{"compound": "PtNiTe2", "space_group": "R3m", "method": "DFT-PBEsol", "remark": "doubtful", "E_f [eV atom⁻¹]": -0.2}
{"compound": "monoclinic AlGaO3", "space_group": "Cm", "system": "Al-site Ge (GeAl) (4-fold site), 16.7% Ge-doped", "method": "DFT-PBE", "unit-cell edge length a [Å]": 12.29, "unit-cell parameter b [Å]": 3.023, "c lattice constant [Å]": 5.870, "average distance from the dopant site to its 4 nearest neighbors [Å]": 1.903, "volume change per atom [%]": 2.398}
{"compound": "body-centered cubic Li", "expt.": "C11 13.5 GPa (cubic, single crystal, 298 K, adiabatic), C12 11.4 GPa (single crystal, 298 K, adiabatic), C44 8.78 GPa (bcc, single crystal, 298 K)", "method": "DFT-PBE", "density of electronic states g(E) within roughly 0.4 eV on either side of the Fermi level [states/eV per atom]": 0.481, "elastic tensor component C11 [GPa]": 13.74, "elastic tensor component C12 [GPa]": 13.57, "elastic tensor component C44 [GPa]": 13.14}
{"compound": "rhombohedral Al2PAs(11-20) surface", "space_group": "R3m", "system": "d_slab = 5.9 Å", "method": "PW91", "electron affinity (EA) [eV]": 5.2}
{"compound": "tetragonal YScN2(110) surface", "space_group": "P4/mmm", "system": "d_slab = 9.4 Å", "method": "vdW-DF-C09", "remark": "doubtful: it includes the strain energy of another functional's geometry", "surface energy σ [J/m2]": 1.3}
{"compound": "tetragonal In2Hg", "space_group": "I4/mmm", "system": "In-site Cd (CdIn), 25% Cd-doped", "method": "DFT-PBEsol", "density of electronic states g(E) within roughly 0.4 eV on either side of the Fermi level [states/eV per atom]": 0.392}
{"compound": "monoclinic PdPt3Si4", "space_group": "Pm", "system": "neutral Pd monovacancy (VPd), 32-site supercell", "method": "DFT-PBE", "density of electronic states g(E) within roughly 0.4 eV on either side of the Fermi level [states/eV per atom]": 0.267}
{"compound": "zinc-blende GeC", "space_group": "F-43m", "method": "DFT-PBE", "volume [Å3/atom]": 12}
{"compound": "orthorhombic CoFe2Mo3B3", "space_group": "Amm2", "method": "DFT-PBE", "magnetic moment [μB/atom]": 0.3}
{"compound": "3C-SiC(110) surface", "system": "6.2 Å layer with hydrogen surface passivation", "method": "DFT-PBEsol", "ionization potential (IP) [eV]": 5.1}
{"compound": "hexagonal PbMgLi2(0001) surface", "space_group": "P63/mmc", "system": "d_slab = 4.3 Å", "method": "PET-OMat-S (machine-learned potential)", "surface energy σ [J/m2]": 0.4}
{"compound": "monoclinic NbTa2Hf2C5", "space_group": "C2/m", "system": "C-site B (BC) (next to 1 Hf, 2 Nb and 3 Ta), 1 out of 15", "method": "rev-vdW-DF2", "density of electronic states g(E) within roughly 0.4 eV on either side of the Fermi level [states/eV per atom]": 0.286}
{"compound": "orthorhombic MoWS4", "space_group": "Pmmn", "system": "two-dimensional crystal, layer count 2", "method": "DFT (LDA)", "electron affinity (EA) [eV]": 4.4}
{"compound": "Hf3S4Se2", "system": "sheet", "method": "DFT-PBE", "electron affinity (EA) [eV]": 5.0}
{"compound": "cubic AlP", "expt.": "Debye temperature 687 K (300 K)", "method": "DFT-PBEsol", "longitudinal sound velocity vl (polycrystalline) [km s⁻¹]": 7.929, "S-wave velocity of the polycrystalline material [km s⁻¹]": 4.410, "ΘD (elastic) [K]": 534.5}
{"compound": "trigonal ZrHfSe3Te", "space_group": "P3m1", "system": "Te-site Bi (BiTe), 1 out of 4", "method": "r2SCAN+D3(BJ)", "density of electronic states g(E) within roughly 0.4 eV on either side of the Fermi level [states/eV per atom]": 0.219}
{"compound": "orthorhombic NiCoB2(110) surface", "space_group": "Amm2", "system": "d_slab = 6.2 Å", "method": "DFT-PBE", "density of electronic states g(E) within roughly 0.2 eV on either side of the Fermi level [states/eV per atom]": 0.481}
{"compound": "monoclinic Al2Sc3N5", "space_group": "C2/m", "system": "neutral Sc monovacancy (VSc) (site 1 of 2), 30-site supercell", "method": "DFT-PBEsol", "computed maximum gap around the Fermi energy [eV]": 0.943, "computed HOMO-LUMO gap [eV]": 0.000}
{"compound": "hexagonal SnCdNa2", "space_group": "P63/mmc", "system": "neutral Cd antisite on the Sn site (CdSn), supercell size: 32 atoms, reference: pure elements", "method": "PET-MAD-S 1.6 (machine-learned potential)", "E_form [eV]": 1.0}
{"compound": "hexagonal SrNaAs", "space_group": "P-62m", "method": "HSE06+D3(BJ)", "computed maximum gap around the Fermi energy [eV]": 1.741, "computed HOMO-LUMO gap [eV]": 1.741}
{"compound": "Hf2ZrTiO8", "space_group": "I-42m", "system": "neutral O vacancy (3-fold site), 24-atom cell", "method": "HSEsol", "computed maximum gap around the Fermi energy [eV]": 2.974, "computed HOMO-LUMO gap [eV]": 1.471}
{"compound": "tetragonal Be2SiGeAs4", "space_group": "I-4", "system": "Si-site Ga (GaSi), 1 out of 5", "method": "MACE-MPA-0 (machine-learned potential)", "energy of substitution [eV]": 0.0}
{"compound": "TiSiGe", "space_group": "C2/m", "system": "(100) surface, 20.6 Å film", "method": "DFT-PBEsol", "work function φ [eV]": 4.2}
{"compound": "YNbO4", "space_group": "P21", "system": "(001) surface, 15.8 Å film", "method": "DFT-PBE", "remark": "doubtful: it includes the strain energy of another functional's geometry", "surface energy σ [J/m2]": 1.7}
{"compound": "rhombohedral Pd4Ni3Co", "space_group": "R-3m", "method": "EAM (force field)", "volume [Å3/atom]": 13}
{"compound": "NiAs-type VP", "method": "DFT-r2SCAN", "density of electronic states g(E) within roughly 0.2 eV on either side of the Fermi level [states/eV per atom]": 0.581, "Fermi velocity averaged over the Fermi surface [10⁵ m/s]": 2.447}
{"compound": "AgAl", "space_group": "R-3m", "system": "(11-20) surface, 4.4 Å film", "method": "DFT-PBE", "surface energy σ [J/m2]": 1.0}
{"compound": "trigonal AlGa2P2As(11-20) surface", "space_group": "P3m1", "system": "d_slab = 3.9 Å", "method": "DFT-PBE", "ionization potential (IP) [eV]": 5.6}
{"compound": "Y2GaInN4", "space_group": "R-3m", "system": "(11-20) surface, 6.7 Å film", "method": "DFT-r2SCAN", "electron affinity (EA) [eV]": 2.7}
{"compound": "monoclinic NbTiGeSi3(100) surface", "space_group": "C2", "system": "d_slab = 6.3 Å", "method": "DFT-PBEsol", "surface energy σ [J/m2]": 2.1}
{"compound": "rhombohedral GeBi2Te4", "space_group": "R-3m", "system": "two-dimensional crystal, 1L", "method": "rev-vdW-DF2", "directionally averaged hole effective mass (harmonic mean) [m_0]": 0.608}
{"compound": "monoclinic MoWSe2Te2", "space_group": "Pm", "system": "two-dimensional crystal, layer count 3", "method": "DFT-PBEsol", "computed minimum direct energy gap [eV]": 1.087}